Calculated properties

Compound	Space group	System	Theory	Remark	Net spin moment of the cell [μB]
GST	Cm, No. 8	Sb_Te× (site 2 of 5), 36 atoms per supercell	DFT-r2SCAN	doubtful	0.999